Formula; Symmetry; Case; Method; Result
Ga2Al9InP6Sb6; Pm, no. 6; dopants far apart; r²SCAN; "calculated widest gap in the density of states around E_F 0.847 eV; calculated gap between the highest occupied and lowest unoccupied levels 0.847 eV"
BaCaRu2O8; R-3, no. 148; neutral H interstitial, 36-atom host supercell; HSE; "calculated widest gap in the density of states around E_F 1.244 eV; calculated gap between the highest occupied and lowest unoccupied levels 1.244 eV; total magnetization of the cell 9 μB; max. atomic spin moment m_s 0.991 μB"
GeSiO4; Cmmm, no. 65; -; AM05; "calculated widest gap in the density of states around E_F 3.371 eV; calculated gap between the highest occupied and lowest unoccupied levels 3.371 eV"
B5P2AsSb2; C2, no. 5; -; B3PW91; "calculated widest gap in the density of states around E_F 2.155 eV; calculated gap between the highest occupied and lowest unoccupied levels 2.155 eV"